Calculations on randomly distributed substitutional Ta on Sc sites in scandium trialuminide (Pm$\bar{3}$m, cubic) (c = 5.8/100 per lattice site, or 23% relative to Sc sites only) with DFT (PBEsol) yield a shortest Ta–Ta distance of 4.04 Å, a d$_{min}$(Ta–Sc) of 3.97 Å, a d$_{min}$(Ta–Al) of 2.78 Å, a shortest Sc–Sc distance of 4.00 Å, a d$_{min}$(Sc–Al) of 2.84 Å and a shortest Al–Al distance of 2.77 Å.